First-principles data

CaGa2P2 (space group P63/mmc) by r2SCAN meta-GGA => lattice thermal conductivity in its best direction at 300 K by the Boltzmann equation in r2SCAN 10.76 W/(m K), rise in the lattice thermal conductivity in r2SCAN at 300 K with one isotope of each element 2.5 %
MgGa2SnN4 (space group I-42m) by r2SCAN meta-GGA => lattice thermal conductivity in its best direction at 300 K by the Boltzmann equation in r2SCAN 69.71 W/(m K)
Hg2SnSe4 (space group I-4) by r²SCAN+rVV10 => lattice thermal conductivity in its best direction at 300 K by the Boltzmann equation in r2SCAN 1.07 W/(m K)
AlSe (space group P63/mmc) by r²SCAN+rVV10 => lattice thermal conductivity in its best direction at 300 K by the Boltzmann equation in r2SCAN 34.31 W/(m K)
K2PtS2 (space group Immm), temperature: 300 by r²SCAN+rVV10 => lattice thermal conductivity in its best direction at 300 K by the Boltzmann equation in r2SCAN 8.66 W/(m K), mean lattice thermal conductivity with one isotope of each element at 300 K by the Boltzmann equation in r2SCAN 4.36 W/(m K), share of the heat-carrying phonons' scattering that is by four-phonon collisions at 300 K by the Boltzmann equation in r2SCAN 11.6 %, free path beyond which half of the heat is carried at 300 K by the Boltzmann equation in r2SCAN 18.6 nm, lattice thermal conductivity along a at 300 K by the Boltzmann equation in r2SCAN 8.66 W/(m K), lattice thermal conductivity along b at 300 K by the Boltzmann equation in r2SCAN 2.12 W/(m K)
chalcopyrite MgSiAs2 by r2SCAN meta-GGA => lattice thermal conductivity in its best direction at 300 K by the Boltzmann equation in r2SCAN 21.37 W/(m K), rise in the lattice thermal conductivity in r2SCAN at 300 K with one isotope of each element 1.1 %
PbGe2O6 (space group P42/mnm), temperature: 300 by r2SCAN meta-GGA => lattice thermal conductivity in its best direction at 300 K by the Boltzmann equation in r2SCAN 11.86 W/(m K), mean lattice thermal conductivity with one isotope of each element at 300 K by the Boltzmann equation in r2SCAN 11.62 W/(m K), share of the heat-carrying phonons' scattering that is by four-phonon collisions at 300 K by the Boltzmann equation in r2SCAN 3.8 %, free path beyond which half of the heat is carried at 300 K by the Boltzmann equation in r2SCAN 31.7 nm, lattice thermal conductivity along a at 300 K by the Boltzmann equation in r2SCAN 11.30 W/(m K), lattice thermal conductivity along b at 300 K by the Boltzmann equation in r2SCAN 11.30 W/(m K)
CaAl2Sb2O7 (space group R32) by r2SCAN meta-GGA => lattice thermal conductivity in its best direction at 300 K by the Boltzmann equation in r2SCAN 5.52 W/(m K)
Sn5O6 (space group P21/c) by r²SCAN+rVV10 => lattice thermal conductivity in its best direction at 300 K by the Boltzmann equation in r2SCAN 6.38 W/(m K)
K2LiAlAs2 (space group Ibam) by r²SCAN+rVV10 => lattice thermal conductivity in its best direction at 300 K by the Boltzmann equation in r2SCAN 5.13 W/(m K)
CaSn(BO3)2 (space group R-3) by r2SCAN meta-GGA => lattice thermal conductivity in its best direction at 300 K by the Boltzmann equation in r2SCAN 12.91 W/(m K)
ZnSb2O6 (space group P42/mnm) by r2SCAN meta-GGA => lattice thermal conductivity in its best direction at 300 K by the Boltzmann equation in r2SCAN 19.97 W/(m K)